{"compound": "orthorhombic AlOF", "space_group": "Pmmn", "system": "orbitals: Al F O", "method": "r2SCAN+D4", "O p contribution to the monolayer valence band maximum [%]": 98, "Al s-orbital character of the CBM in the freestanding monolayer [%]": 58, "Al p-projected share of the lowest unoccupied states of the isolated monolayer [%]": 13, "F s-orbital character of the CBM in the freestanding monolayer [%]": 9, "F p-projected share of the lowest unoccupied states of the isolated monolayer [%]": 2, "O s-orbital character of the CBM in the freestanding monolayer [%]": 9}
{"compound": "orthorhombic Na(HF)2F·H2O", "space_group": "C222_1", "system": "orbitals: F H Na O", "method": "r2SCAN+rVV10", "O p contribution to the monolayer valence band maximum [%]": 95, "F s-orbital character of the CBM in the freestanding monolayer [%]": 8, "F p-projected share of the lowest unoccupied states of the isolated monolayer [%]": 1, "H s-orbital character of the CBM in the freestanding monolayer [%]": 25, "Na s-orbital character of the CBM in the freestanding monolayer [%]": 39, "O s-orbital character of the CBM in the freestanding monolayer [%]": 8}